Computed values

We ran r2SCAN+rVV10 on an M-phase (P21/c) Hf0.5Zr0.5O2 (-111) film with 2 layers of metal ions and vacuum on both sides (alternating Hf/Zr layers, 4 substitution(s) of 2 F for one O per 44 Å² cell on each side) (remark: not checked against measurements; it may have no barrier to the lower form; only metastable) and found that its mean cation Bader charge in cation layer 1 (counted from the face with the higher vacuum level) is 2.74 e and its mean cation Bader charge in cation layer 2 (counted from the face with the higher vacuum level) is 2.74 e.

When a free-standing (101) slab of polar orthorhombic (Pca21) ZrO2 with 4 cation layers (polar axis along c, clean surfaces) is calculated with r2SCAN+rVV10 (remark: not checked against measurements), the mean cation Bader charge in cation layer 1 (counted from the polarization's positive face) is 2.58 e, the mean cation Bader charge in cation layer 2 (counted from the polarization's positive face) is 2.66 e, the mean cation Bader charge in cation layer 3 (counted from the polarization's positive face) is 2.66 e and the mean cation Bader charge in cation layer 4 (counted from the polarization's positive face) is 2.60 e.

When a free-standing (110) film of 5 cation layers cut from polar orthorhombic (Pmn21) HfO2 (indexed on a 3.4 × 5.1 × 3.8 Å cell, with 2 × (O replaced by 2 F) on each face per 47 Å² cell) is calculated with r2SCAN+rVV10 (remark: not checked against measurements), the mean cation Bader charge in cation layer 1 (counted from the surface, mean of both faces) is 2.69 e, the mean cation Bader charge in cation layer 2 (counted from the surface, mean of both faces) is 2.66 e and the mean cation Bader charge in cation layer 3 (counted from the surface, mean of both faces) is 2.66 e.

We ran r2SCAN+rVV10 on a free-standing α-Ga2O3(0001) thin film (corundum, R-3c, 6 cation layers) (planes indexed using lattice constants 5.0, 5.0, 13.4 Å, after adsorption of 2 H2O on each face of the 22 Å² cell) (remark: not checked against measurements) and found that its mean cation Bader charge in cation layer 1 (counted from the surface, mean of both faces) is 1.95 e, its mean cation Bader charge in cation layer 2 (counted from the surface, mean of both faces) is 1.98 e and its mean cation Bader charge in cation layer 3 (counted from the surface, mean of both faces) is 1.97 e.

When a free-standing rock-salt (Fm-3m) MgO(110) slab with 10 cation layers (lattice relaxed parallel to the surface, original as-cut areas, both faces bare) is calculated with r2SCAN+rVV10 (remark: not checked against measurements), the mean cation Bader charge in cation layer 1 (counted from the surface, mean of both faces) is 1.65 e, the mean cation Bader charge in cation layer 2 (counted from the surface, mean of both faces) is 1.66 e, the mean cation Bader charge in cation layer 3 (counted from the surface, mean of both faces) is 1.67 e, the mean cation Bader charge in cation layer 4 (counted from the surface, mean of both faces) is 1.67 e and the mean cation Bader charge in cation layer 5 (counted from the surface, mean of both faces) is 1.67 e.

We ran r2SCAN+rVV10 on a free-standing (101)-oriented anatase TiO2 film (I41/amd, 4 cation layers thick) (2×1 supercell, 2 H2O adsorbed on each surface per 39 Å² cell) (remark: not checked against measurements) and found that its mean cation Bader charge in cation layer 1 (counted from the surface, mean of both faces) is 2.33 e and its mean cation Bader charge in cation layer 2 (counted from the surface, mean of both faces) is 2.36 e.

We ran r2SCAN+rVV10 on a free-standing (11-20) film of 11 cation layers cut from wurtzite (P63mc) ZnO (bare) (remark: not checked against measurements) and found that its mean cation Bader charge in cation layer 1 (counted from the surface, mean of both faces) is 1.22 e, its mean cation Bader charge in cation layer 2 (counted from the surface, mean of both faces) is 1.26 e, its mean cation Bader charge in cation layer 3 (counted from the surface, mean of both faces) is 1.26 e, its mean cation Bader charge in cation layer 4 (counted from the surface, mean of both faces) is 1.27 e, its mean cation Bader charge in cation layer 5 (counted from the surface, mean of both faces) is 1.27 e and its mean cation Bader charge in cation layer 6 (counted from the surface, mean of both faces) is 1.27 e.

We ran r2SCAN+rVV10 on a (0001)-cut slab of B4 (wurtzite, P63mc) GaN with 4 cationic layers and vacuum on both sides (2×2 slab, F⁻ on the positive side and H⁺ on the negative side, each at a coverage of 3 per 35 Å²) (remark: not checked against measurements) and found that its mean cation Bader charge in cation layer 1 (counted from the polarization's positive face) is 1.76 e, its mean cation Bader charge in cation layer 2 (counted from the polarization's positive face) is 1.62 e, its mean cation Bader charge in cation layer 3 (counted from the polarization's positive face) is 1.62 e and its mean cation Bader charge in cation layer 4 (counted from the polarization's positive face) is 1.63 e.